crystal  symmetry  case  method  remark  result
aqueous conversion of [Cd(C4H4O6)(OH)(H2O)2]⁻ (octahedral, singlet, ligand bound by 2 alcohol OH and 1 carboxyl O, protonated at coordinated alcohol O ×2) to [Cd(C4H3O6)(H2O)4]⁻ (octahedral, singlet, ligand bound by 1 alcohol O and 1 carboxyl O, protonated at alcohol O)  -  balanced by liquid water; ligand, in any protonation state: L-tartrate  ωB97M-V/SMD//B3LYP-D4 with 12 explicit outer waters and a learned potential's vibrations  not checked against measurements; unsure by about 10 kJ/mol  ΔG° at 25 °C 9.0 kJ/mol
MgO  -  nearest-neighbor Li_Mg–H_i pair, charge -1, spin 1/2, about C3v symmetry, nucleus: Mg with 6 O at 1.98 to 2.12 Å, 3.62 Å from the atom with the most spin, mean of 3 alike  hybrid DFT (HSE06)  this charge is never the stable one  ²⁵Mg NQCC -6.89 MHz; η 0.00; spin density integrated over the atom's Voronoi cell 0.005 electrons; integrated s spin density inside the atomic PAW sphere 0.001 electrons; atomic p spin population ρp (PAW sphere) 0.001 electrons; d contribution to the site's PAW-sphere spin magnetisation 0.001 electrons
Ga dangling bond back-bonded to three N atoms near the interface of SiO2 on the polar faces of GaN  -  0.7 Å into the GaN from interface 1, the Ga face, (0001), of GaN against SiO2, total charge 0, reaction: among the atoms of Ga-H + HF, a step that breaks Ga-O and F-H and forms Ga-F and H-H  DFT (r2SCAN)  one path at one site in one model; a more direct path may be much lower; the H2 is bound to the site; an end point may not be fully relaxed; the top is that of the reactants' approach, before the bond breaks; more than one step, with one saddle converged; the path dips below its end; only H's modes are counted, with one too many at the saddle; not checked against measurements  change in forward barrier height due to zero-point energy, for hydrogen -0.021 eV; zero-point energy of the transition state minus that of the reactant state, with deuterium -0.015 eV; ΔZPE‡_rev (H) 0.057 eV; zero-point correction to the reverse barrier with deuterium 0.040 eV; ΔZPE of reaction for H -0.078 eV; ZPE correction to the reaction energy (D) -0.055 eV
Ga-Zn-O in the amorphous phase (Ga:Zn at. ratio 1:2)  -  Ga atom (neighbours O at 1.82, 1.86 and 1.90 Å; H at 1.58 Å; nearest metal Ga at 2.96 Å; 1.58 Å from the defect) at an O vacancy holding one H (charge +1; as H on metal; the missing O was bonded to 1 Ga and 2 Zn; nearest metals Ga at 1.7 Å, Zn at 2.0 Å, Zn at 2.1 Å, Ga at 3.0 Å and Zn at 3.4 Å)  r²SCAN ΔSCF  not checked against measurements; a learned potential made the glass; without the cell's charged background, about 0.2 eV higher per unit of positive charge  Ga 2p XPS binding energy shift vs. the mean over Ga atoms in the defect-free film 0.42 eV
reaction IrCl(CO)3* → IrCl(CO)2* + CO* on Si-terminated IrSi(011) (axes b < a < c) precovered with 19.1 Ir per nm²  -  slab cell with a surface area of 1.57 nm²  RPBE//rev-vdW-DF2  an adsorbed state may be short-lived; it may split as it lands  activation barrier relative to the adsorbed reactant 0.04 eV
H3PO4-mediated Si–O bond hydrolysis in SiF3–OSi(OSiH3)3 (SiO2 cluster model) in water  -  associative attack at 1 molar etchant, with 3 more water molecules included explicitly  ωB97M-V/SMD//B3LYP-D4  this method missed its lab check  ΔEel(separated reactants → product complex) -42.4 kJ/mol
rhombohedral BaTiO3  R3m  Si on Ti's site  DFT (r2SCAN)  -  d_min(Si–O), q = 0 1.66 Å; displacement of Si from the lattice site in charge state 0 0.63 Å
reaction Rh(C2H4)2(acac)* → Rh(C2H4)2* + acac* on Rh(111) precovered with 6.4 CH3 per nm²  -  1.57 nm² cell, acac: acetylacetonate  rev-vdW-DF2  the barrier may be too high, as the path starts above the reactants' lowest state; the saddle is mainly another motion than the bond's breaking  length of the breaking Rh-O bond in the transition state 2.27 Å; ν‡ (magnitude of the imaginary frequency, fixed slab) 56 cm-1; net Bader charge on the adsorbate in the activated complex -0.28 e; ZPVE correction to the forward barrier height -0.04 eV
4-atom molybdenum nucleus on the clean monoclinic ZrO2(-111) surface  -  lowest-energy structure lying parallel to the surface  r²SCAN+rVV10  -  minimum Mo–Mo distance within the cluster 2.20 Å; minimum distance to surface O atoms 2.11 Å; sum of the Bader charges of the cluster atoms 0.94 e; total Hirshfeld spin moment of the cluster 0.0 μB; E_adh (vs. isolated cluster at its as-adsorbed geometry, positive if bound) 6.48 eV
gas-phase conversion of SiHI2N(CH3)2 to SiI3N(CH3)2 via protonolysis by HI with release of H2  -  -  ωB97X-D3(BJ)  -  reacting Si-H bond length in reactant 1 1.47 Å; Mayer's bond order for the reacting silicon-hydrogen bond in the first-listed reactant 0.95; Si partial charge in the first reactant (Hirshfeld scheme) 0.29 e; H–I bond length (reacting bond, second reactant) 1.61 Å; MBO(H–I) for the reacting bond in the second reactant 0.99
H_i near Al2O3/In-terminated InAs(001)  -  2.1 Å into the InAs from interface 2, the lower cation-terminated (001) face of InAs against Al2O3, bonded to 1 As at charge +1, bonded to 1 In at charge -1  hybrid DFT (HSE06)  one site in one model; one charge is only metastable; includes a wider rearrangement of the stack; not converged with the cell's size; a charge may be bound only by the small cell; this method missed its lab check  Fermi level position above the InAs VBM where the stable charge state changes between +1 and 0 1.04 eV; trap level (+1/0) below EC of InAs -0.79 eV; Et − Ev (+1/0), a-Al2O3 2.86 eV; trap depth below the conduction band of amorphous Al2O3, +1/0 transition 2.58 eV; Fermi level position above the InAs VBM where the stable charge state changes between 0 and -1 0.35 eV; trap level (0/-1) below EC of InAs -0.10 eV
rock salt Al0.75Sc0.25N with Ca on 8.33% of the cation sites and Ti on 8.33% of the cation sites  -  stress-free, one quasi-random Al28Sc12Ti4Ca4N48 cell  r²SCAN+rVV10  -  average Bader charge of Al 2.52 e; average Bader charge of Sc 1.89 e; average Bader charge of Ca 1.38 e; average Bader charge of Ti 2.08 e; average Bader charge of N -2.23 e
hydroxylated monoclinic HfO2(-111), with 2.3 terminal OH and 2.3 bridging OH per nm²  -  reaction O-H* + SiBr4 → O-SiBr3* + HBr (first ligand exchange), A_cell = 1.31 nm²  r²SCAN+rVV10  not checked against measurements  E(pre-reaction complex) − E(surface) − E(gas-phase reactant) -1.69 eV; ΔE_rxn (separated reactants → separated products, best site found) -1.33 eV; reaction energy from isolated reactants to adsorbed products (before desorption) -0.94 eV
tetragonal W2N of β-Mo2N type, bare (001) surface  -  ordered monolayer of the phosphonic acid C8H19O3P (R-PO(OH)2 → RPO3H* + ½ H2, R = octyl), 3.64 molecules per square nanometre, with 2 in the computational cell  r²SCAN+rVV10 on rev-vdW-DF2 geometries  not checked against measurements  bare-surface work function Φ0 3.92 eV
a shorted capacitor of wurtzite Ga0.67Sc0.33N (0001) between N-ended VN(111) electrodes  -  8 cation planes thick, ordered alloy with zigzag chains of the rarer cation, rock-salt VN strained to fit the film, abrupt single-domain model  LDA on r²SCAN+rVV10 geometries  the same calculation in r2SCAN+rVV10 missed its lab check; an electrode reconstructed; includes any change in the interface's bonding  electron barrier change ΔΦn upon polarization switching (away from the electrode minus toward it) 0.33 eV
amorphous InGaZnO4 surface at a coverage of 6.9 OH per nm²  -  C atom (bonded to 3 H and C) of intact adsorbed Pt(MeCp)Me3, adsorbate coverage of 0.86 per nm²  r²SCAN ΔSCF on r²SCAN+rVV10 geometries  its lab check passed, but had no case like this; one small patch, and a learned potential made the glass; the surface is metastable, as it has a lower form; partly dissociated, with a bond stretched by over 18%; a bond of the surface opens  C 1s core ionization energy (relative to the vacuum level of the surface with no adsorbate, calibrated using one experimental peak) 289.71 eV
Sn-substituted Pca2₁ ZrO2, 6.25% of cation sites  -  lattice-matched to the polar phase's (001) plane under 0% biaxial strain, own minimum-energy orientation, cation disorder from a single Zr30Sn2O64 SQS  r²SCAN+rVV10  -  effective coordination number around Sn 6.4; average bond length lav of Sn 2.112 Å; effective coordination number around Zr 6.7; average bond length lav of Zr 2.146 Å; effective coordination number around O 3.4; average bond length lav of O 2.143 Å
zinc-blende ZnS  -  nearest-neighbor Ag_Zn–Cl_S pair, lowest-energy structure taken separately for each charge  hybrid DFT (HSE06)  not checked against measurements  relaxation volume in charge state 0 12.8 Å3; slope of the defect formation energy versus biaxial strain in the (001) plane (tensile positive) for charge state 0 -49 meV/%; strain derivative of the defect formation energy for uniaxial stress along [110] (tensile strain positive), charge state 0, minimum over defect orientations -30 meV/%; strain derivative of the defect formation energy for uniaxial stress along [110] (tensile strain positive), charge state 0, maximum over defect orientations -20 meV/%
thermal ALD of Cu on Cu(111) from Cu(hfac)(cod), then O2, then NH3  -  doses: 10 Pa for 2 s then 100 Pa for 10 s then 100 Pa for 10 s, with 5 s purges, cod: 1,5-cyclooctadiene, hfac: hexafluoroacetylacetonate  a mean-field microkinetic model on rev-vdW-DF2 (worse than guessing on published processes)  this model missed its lab check; the precursor already loosens a ligand as it lands; the model has no sink for the precursor's carbon, so any that stays limits growth; saturation is unsure, as dense layers rebuild the surface; no growth of Cu, with solid C favoured; that may be false, as this functional puts deposition too far uphill  net Cu loading per cycle at T = 100 °C 0.00 atoms/nm²
Ta3N5  Cmcm  Sc on Ta's site, on the 4c site with 6 N neighbours at a mean 2.08 Å  hybrid DFT (HSE06)  a lower state may be missing  lowest stable net charge -2 e
Hf0.5Zr0.5O2/SiO2 on Si(001)  -  Si atom (bonded to 4 O at 1.57 to 1.71 Å; 2.6 Å from the defect's centre; 0.5 Å into the amorphous Hf0.5Zr0.5O2 from the SiO2/Hf0.5Zr0.5O2 interface nearest the channel's lower face) at an O vacancy (charge +2; 1.7 Å into the amorphous SiO2 from the SiO2/Hf0.5Zr0.5O2 interface nearest the channel's lower face) in a stack  hybrid DFT (HSE06)  one small model of the interface  ground-state intrinsic atomic orbital charge q_IAO of Si 1.75 e
Ga-Zn-O in the amorphous phase (Ga:Zn at. ratio 1:1)  -  O atom (bonded to 1 Ga and 3 Zn; 2.73 Å from the defect) at interstitial H (charge -1; as H on metal; nearest metals Zn at 1.7 Å, Zn at 1.7 Å, Ga at 3.1 Å, Ga at 3.2 Å and Ga at 3.4 Å)  LAK on r²SCAN geometries  such values missed their lab check; a learned potential made the glass; usually not the lowest form at this charge; the sign means little, as η is near 1  ¹⁷O NMR quadrupolar coupling parameter C_Q -1.92 MHz
c-In2O3  -  nearest-neighbor Mg_In–Mo_In pair, charge +1, spin 1/2, on the In site with 6 O at a mean 2.18 Å and the In site with 6 O at a mean 2.19 Å, about C1 symmetry, nucleus: In with 6 O at 2.12 to 2.27 Å, 3.4 Å from the atom with the most spin  DD-PBE0 on HSE06 geometries  the isotropic part lacks core polarization  indium-115 isotropic HFC constant 202 MHz; axial hyperfine parameter b for indium-115 (with A∥ = a + 2b) 4.90 MHz
α-cristobalite SiO2(101) with 4.9 single silanols per nm²  -  band of the bend of CH bonded to two C and Hf (mixed with the C-C stretch of CH bonded to two C and Hf; the 2nd highest in wavenumber of 4 such; 6 modes per cell) at the reacting site after the step O-H* + Hf(MeCp)2Me(OMe) → O-Hf(MeCp)2Me* + MeOH, 1.6 nm² cell  r²SCAN+rVV10  such values missed their lab check in r2SCAN+rVV10; the product may have lower forms  lowest harmonic frequency in the band 1053 cm-1; highest harmonic frequency in the band 1093 cm-1